rev-vdW-DF2 run on S adatom on the stepped Ir(211) surface, 1.4 S atoms/nm², most stable site finished: height of S above the clean surface's top atoms = 1.44 Å, distance from S to the nearest Ir = 2.29 Å, Bader charge of S = -0.21 e
CCSD(T)//ωB97X-D3(BJ) run on gas-phase dissociative ionization e⁻ + VCp(OH) → V(OH) + Cp⁺ + 2 e⁻ (remark: not checked against measurements) finished: thermochemical threshold energy at 0 K = 13.30 eV
PBE0-D3(BJ)//ωB97X-D3(BJ) run on the gas-phase dissociative electron attachment e⁻ + V(NHMe)4 → V(NHMe)3 + NHMe⁻ (remark: not checked against measurements) finished: thermochemical threshold energy at 0 K = 2.79 eV
rev-vdW-DF2 run on Si3H8* → SiH3SiHSiH3* + H* over Si-terminated NbSi2(10-12) in the presence of 7.8 CH3 per nm², 1.53 nm² cell (remark: this method missed its lab check on clean surfaces' barriers; the surface itself rearranges; it may split as it lands; the barrier may be too high, as the path starts above the reactants' lowest state; the layer rearranges into a higher form than its reference, and a lower one may exist; may include a further rebuilding of the surface) finished: activation barrier from the adsorbed reactant = 1.44 eV
TASK run on nitrogen-vacancy–chlorine complex near the interface of Si3N4-capped polar Al0.25Ga0.75N, 1.2 Å into the amorphous Si3N4 from interface 1, the metal face, (0001), of Al0.25Ga0.75N against Si3N4 (remark: one site in one model; a metastable level in HSE06; includes a wider rearrangement of the stack; the same calculation in HSE06 missed its lab check) finished: transition level above valence band of Al0.25Ga0.75N (+1/0) = 2.45 eV
HSE06 run on N dangling bond (backed by two Si) near the interface of Si3N4 on GaN(1-100), 3.4 Å into the amorphous Si3N4 from interface 2, total charge 0, reaction: N• + H2 → N-H + H (remark: one path at one site in one model; not checked against measurements) finished: reaction energy from separated reactants to separated products = -0.33 eV
LC-ωPBE-D3(BJ)/SMD//B3LYP-D4 run on aqueous-phase scission of the silicon–oxygen bond in SiH2(GeH3)-OH (a molecular model for SiGe) by the F⁻ ion, 3 further explicit waters, etchant at 1 mol/L, associative path (remark: this method missed its lab check; the change with temperature is unreliable; rough, as its top isn't a saddle) finished: log10 of the Eyring rate per bond in s⁻¹ (80 °C, 1 mol/L of etchant) = -1.5
optB88-vdW//rev-vdW-DF2 run on splitting of surface-bound WCl into surface-bound W and Cl on (112)-oriented, Si-terminated tetragonal WSi2 predosed with oxygen to a surface density of 14.5 atoms/nm², 1.24 nm² cell (remark: the same calculation in rev-vdW-DF2 missed its lab check on clean surfaces' barriers; the surface itself rearranges; the layer rearranges into a higher form than its reference, and a lower one may exist; the layer has a lower arrangement that the search missed; the barrier may be too high, as the path starts above the reactants' lowest state; may include a further rebuilding of the surface; no saddle, and the path may rise further) finished: energy of the proposed path's top above the adsorbed reactant = 0.98 eV
PBEsol run on Cl diffusion along the coincidence interface of Cu(111) with N-terminated wurtzite AlN(000-1), matched at 13:9 surface cells, rotated by 13.9°, AlN strained by -2.2% and -2.2% (remark: the same calculation in r2SCAN missed its lab check; an idealized interface; the cell's two interfaces act on each other across the thin layer) finished: migration barrier of the pair of substitutional Cl and a vacancy on Cu sites (along [-101]) = 1.18 eV, migration barrier of the pair of substitutional Cl and a vacancy on Cu sites (along [1-21]) = 1.18 eV, migration barrier of the Cl interstitial or interstitialcy (along [-101]) = 0.80 eV, migration barrier of the Cl interstitial or interstitialcy (along [1-21]) = 0.80 eV
r2SCAN run on HfSi2 in Cmcm, free-standing 1.09 nm thick (001) film, 6 atomic layers, 300 K, current along [1-10] (remark: not checked against measurements) finished: ballistic conductance per width (Fermi level shifted by -0.2 eV) = 5.05 G₀/nm, ballistic conductance per width (Fermi level shifted by -0.1 eV) = 4.44 G₀/nm, ballistic conductance per width (Fermi level shifted by +0.1 eV) = 4.02 G₀/nm, ballistic conductance per width (Fermi level shifted by +0.2 eV) = 3.73 G₀/nm
RPBE run on Zn at the coincidence interface of Mo(110) with bcc Ta(110), one solute atom per 0.63 nm², matched at 9:8 surface cells, rotated by 19.5°, Ta strained by 1.1% and 1.1% (remark: the same calculation in r2SCAN missed its lab check; an idealized interface, with no sites tried inside the Ta; an atom of the conductor has entered the other material) finished: Rice-Wang change in the work of separation per solute atom (negative if embrittling) (solute on the Ta fracture surface) = -1.58 eV
PBEsol on HSE06 geometries run on β-Ga2O3 in C2/m, Ge on Ga's site next to Mg on Ga's site, charge +1, spin 1/2, on the Ga site with 4 O at a mean 1.84 Å and the Ga site with 6 O at a mean 2.00 Å, about C1 symmetry, nucleus: O with 2 Ga at 1.90 Å and 1 Mg at 2.10 Å, with the most spin finished: isotropic ¹⁷O hyperfine coupling a = -40.3 MHz, axial ¹⁷O hyperfine coupling b (A∥ = a + 2b) = -67.5 MHz, quadrupole coupling eQVzz/h of ¹⁷O = -3.61 MHz, net spin on the atom (in its Voronoi cell) = 0.436 electrons